r2SCAN+rVV10 predicts that SrLaAgTe2Se [Cmcm] has a mean energy of the filled tellurium 5s states measured from the valence band edge of -10.36 eV, a number of electrons in occupied 5p states per Te atom of 4.9, a mean energy of the filled tellurium 5p states measured from the valence band edge of -1.83 eV, a number of electrons in occupied 4p states per Se atom of 4.9 and a mean energy of the filled selenium 4p states measured from the valence band edge of -2.63 eV.
r2SCAN+rVV10 gives KTlTeCl6 [P-31c] a mean energy of the filled tellurium 5s states measured from the valence band edge of -10.93 eV, a number of electrons in occupied 5p states per Te atom of 2.6, a number of electrons in occupied 3p states per Cl atom of 5.5 and a mean energy of the filled chlorine 3p states measured from the valence band edge of -2.38 eV.
r2SCAN+rVV10 predicts that K3GdCl6 [P21/c] has a mean energy of the filled chlorine 3p states measured from the valence band edge of -0.84 eV.
r2SCAN+rVV10 gives KIn2Sn2Cl7 [Imm2] a mean energy of the filled tin 5s states measured from the valence band edge of -5.52 eV, a number of electrons in occupied 5p states per Sn atom of 1.5, a number of electrons in occupied 3p states per Cl atom of 5.5 and a mean energy of the filled chlorine 3p states measured from the valence band edge of -3.47 eV.
r2SCAN+rVV10 gives BaCeP2 [R-3m] a mean energy of the filled phosphorus 3p states measured from the valence band edge of -1.05 eV.
r2SCAN+rVV10 gives K3Na3PbCl8 [R-3m] a mean energy of the filled chlorine 3p states measured from the valence band edge of -1.73 eV.
r2SCAN+rVV10 predicts that Tl5Hg2I4Br5 [I4/mcm] has a mean energy of the filled iodine 5p states measured from the valence band edge of -1.27 eV, a number of electrons in occupied 4p states per Br atom of 5.4 and a mean energy of the filled bromine 4p states measured from the valence band edge of -1.77 eV.
r2SCAN+rVV10 predicts that K2CeAg2Se4 [C2/m] has a mean energy of the filled cerium 4f states measured from the valence band edge of -1.08 eV, a number of electrons in occupied 4p states per Se atom of 4.8 and a mean energy of the filled selenium 4p states measured from the valence band edge of -2.23 eV.
r2SCAN+rVV10 gives K2PbCl8 [C2/m] a mean energy of the filled chlorine 3p states measured from the valence band edge of -1.41 eV.
r2SCAN+rVV10 gives Tl2CuGeCl5 [Cmc21] a mean energy of the filled germanium 4s states measured from the valence band edge of -7.05 eV, a number of electrons in occupied 4p states per Ge atom of 1.5, a number of electrons in occupied 3p states per Cl atom of 5.4 and a mean energy of the filled chlorine 3p states measured from the valence band edge of -4.02 eV.
r2SCAN+rVV10 gives RbInBr2 [P4/mmm] a mean energy of the filled bromine 4p states measured from the valence band edge of -2.72 eV.
r2SCAN+rVV10 gives CsInGa2I8 [R-3] a mean energy of the filled gallium 4s states measured from the valence band edge of -7.28 eV, a number of electrons in occupied 4p states per Ga atom of 1.8, a number of electrons in occupied 5p states per I atom of 5.2 and a mean energy of the filled iodine 5p states measured from the valence band edge of -1.87 eV.